According to r²SCAN, CrZrGe in Pnma, #62 has an average volume per atom of 17 Å³/atom.

At the r²SCAN level, Cu3Ru2 in C2/m, #12 shows a mass density of 10.61 g/cc, a formation energy ΔE_cp relative to the most competing phases of 32 meV/atom, a cohesive energy of 4.82 eV per atom and a DOS at the Fermi level of 0.51 per eV per atom.